r2SCAN run on W9Nb in P4/mmm, No. 123 finished: calculated VBM–CBM gap = 0.00 eV